| formula | case | functional | remark | initial-state O 1s binding energy relative to the average for oxygen in the defect-free film [eV] | defect-induced initial-state shift in the O 1s binding energy of the same atom [eV] |
|---|---|---|---|---|---|
| amorphous Ga-Zn mixed oxide with a molar Ga-to-Zn ratio of 1:5 | O atom (of a hydroxyl; neighbours Zn at 2.00 Å (which has 4 O), Zn at 2.00 Å (4 O), Zn at 2.20 Å (3 O); H at 0.994 Å; 0.99 Å from the defect) at interstitial H (charge -1; as a hydroxyl; nearest metals Zn at 2.3 Å, Zn at 2.3 Å, Zn at 2.4 Å, Zn at 2.6 Å and Zn at 2.9 Å) | r²SCAN | not checked against measurements; a learned potential made the glass; it may ionize in a larger cell; metals trap two of the electrons, and in HSE06 such forms are almost never as stable as charge +1; includes a lasting rearrangement of the glass; without the cell's charged background, about 0.2 eV higher per unit of positive charge; with the core hole its sign may differ | 0.62 | 0.76 |
| InGaZnO4 with an amorphous structure | O atom (bonded to 2 In and 1 Ga; 2.26 Å from the defect) at an O vacancy holding one H (charge -1; as H on metal; the missing O was bonded to 3 In; nearest metals In at 1.7 Å, In at 1.8 Å, In at 2.2 Å, Zn at 3.1 Å and In at 3.2 Å) | r²SCAN | not checked against measurements; a learned potential made the glass; it may ionize in a larger cell; metals trap two of the electrons, and in HSE06 such forms are almost never as stable as charge +1; without the cell's charged background, about 0.2 eV higher per unit of positive charge; with the core hole its sign may differ | -0.19 | -0.39 |
| amorphous In-Zn mixed oxide with a molar In-to-Zn ratio of 2:1 | O atom (bonded to 3 In; 3.50 Å from the defect) at an O vacancy with one H 4.4 Å away (charge -1; as H on metal; the missing O was bonded to 2 In and 2 Zn; the metals nearest to the vacant site are In at 1.8 Å, In at 2.0 Å, Zn at 2.2 Å, Zn at 3.2 Å and In at 3.5 Å) | r²SCAN | not checked against measurements; a learned potential made the glass; the structure isn't a minimum in HSE06; it may ionize in a larger cell; metals trap two of the electrons, and in HSE06 such forms are almost never as stable as charge +1; without the cell's charged background, about 0.2 eV higher per unit of positive charge; with the core hole its sign may differ | -0.18 | 0.05 |
| amorphous In-Ga oxide (In:Ga = 1:1) | O atom (bonded to 3 Ga; 2.69 Å from the defect) at an O vacancy with one H 3.7 Å away (charge -1; as H on metal; the missing O was bonded to 1 In and 2 Ga; the metals nearest to the vacant site are In at 1.5 Å, In at 2.0 Å, In at 2.4 Å, In at 3.3 Å and Ga at 3.3 Å) | r²SCAN | not checked against measurements; a learned potential made the glass; it may ionize in a larger cell; metals trap two of the electrons, and in HSE06 such forms are almost never as stable as charge +1; without the cell's charged background, about 0.2 eV higher per unit of positive charge; with the core hole its sign may differ | 1.08 | 0.10 |
| amorphous Ga-Zn oxide (Ga:Zn = 1:2) | O atom (bonded to 2 Ga and 2 Zn; to 1 Ga and 3 Zn without the defect; 3.72 Å from the defect) at an O vacancy (charge +2; the missing O was bonded to 1 Ga and 3 Zn; nearest metals Zn at 2.1 Å, Zn at 2.3 Å, Zn at 2.5 Å, Ga at 3.1 Å and Zn at 3.3 Å) | r²SCAN | not checked against measurements; a learned potential made the glass; includes a lasting rearrangement of the glass; without the cell's charged background, about 0.2 eV higher per unit of positive charge; with the core hole its sign may differ | 0.06 | 0.02 |
| amorphous In-Zn mixed oxide with a molar In-to-Zn ratio of 1:1 | O atom (bonded to 2 In and 1 Zn; 3.93 Å from the defect) at an O vacancy with one H 2.3 Å away (charge -1; as H on metal; the missing O was bonded to 1 In and 3 Zn; the metals nearest to the vacant site are In at 1.5 Å, Zn at 1.7 Å, Zn at 1.9 Å, Zn at 2.4 Å and Zn at 3.4 Å) | r²SCAN | not checked against measurements; a learned potential made the glass; it may ionize in a larger cell; metals trap two of the electrons, and in HSE06 such forms are almost never as stable as charge +1; without the cell's charged background, about 0.2 eV higher per unit of positive charge; with the core hole its sign may differ | -0.38 | 0.15 |
| In2O3 with an amorphous structure | O atom (bonded to 4 In; 3.97 Å from the defect) at interstitial H (charge -1; as a hydroxyl; nearest metals In at 2.4 Å, In at 2.6 Å, In at 2.6 Å, In at 2.9 Å and In at 2.9 Å) | r²SCAN | not checked against measurements; a learned potential made the glass; it may ionize in a larger cell; metals trap two of the electrons, and in HSE06 such forms are almost never as stable as charge +1; includes a lasting rearrangement of the glass; without the cell's charged background, about 0.2 eV higher per unit of positive charge; with the core hole its sign may differ | 0.34 | -0.01 |
| a-InGaZnO (In:Ga:Zn = 1:1:4) | O atom (bonded to 1 In, 1 Ga and 2 Zn; 2.93 Å from the defect) at an O vacancy (charge +2; the missing O was bonded to 1 In, 1 Ga and 2 Zn; nearest metals Zn at 2.6 Å, In at 2.6 Å, Ga at 2.7 Å, Zn at 2.8 Å and Ga at 3.2 Å) | r²SCAN | not checked against measurements; a learned potential made the glass; without the cell's charged background, about 0.2 eV higher per unit of positive charge; with the core hole its sign may differ | 0.30 | 0.00 |